Computed values

- Ga at the Si site near the Si3N4-on-Al0.25Ga0.75N polar-face interfaces, 0.8 Å into the amorphous Si3N4 from interface 2, the N face, (000-1), of Al0.25Ga0.75N against Si3N4, at a site bonded to 4 N: TASK (remark: one site in one model; shallow levels aren't counted) stable charge with the Fermi level at the VBM of Al0.25Ga0.75N 0.00 e, stable charge with the Fermi level at the CBM of Al0.25Ga0.75N -1 e